Computed values

Task: estimate the r2SCAN+D3(BJ) result for ReMo₂S₄SeTe (Cm, #8).
Answer: N(E) within ~0.4 eV of E_F 0.542 states/eV per atom and ΔE_mix vs. Cm Mo₃S₄SeTe and Cm Re₃S₄SeTe 27.59 meV per atom

Task: estimate the DFT-PBEsol result for titanium carbide (Ti₄C) (Pm3̄m, #221).
Answer: N(E) within ~0.4 eV of E_F 1.389 states/eV per atom and Γ-point frequency of the computational cell's topmost phonon branch 628.9 cm^-1

Q: What does PBEsol+SOC give for the Ti-Co-Ni-Al compound Ti₂CoNi₃Al₆ (I4mm, #107)?
A: The N(E) within ~0.4 eV of E_F is 0.643 states/eV per atom.

Q: What does DFT (LDA) give for CoSiP₂ (C2, #5)?
A: The N(E) within ~0.4 eV of E_F is 0.507 states/eV per atom.

Q: What does HISS+SOC give for barium copper oxide (Ba₂Cu₃O₅) (Cmmm, #65)?
A: The N(E) within ~0.4 eV of E_F is 0.207 states/eV per atom.

Q: What does mBEEF give for titanium vanadium carbide (TiVC) (I4̄2d, #122)?
A: The N(E) within ~0.4 eV of E_F is 0.539 states/eV per atom.

Task: estimate the DFT-HSE06 result for yttrium lutetium gallium boride (Y₃LuGa₂B₂) (Cm, #8).
Answer: N(E) within ~0.4 eV of E_F 0.436 states/eV per atom and Γ-point frequency of the computational cell's topmost phonon branch 441.9 cm^-1

Q: What does r2SCAN+rVV10 give for ScHfRu2 (Immm)?
A: The N(E) within ~0.4 eV of E_F is 0.495 states/eV per atom.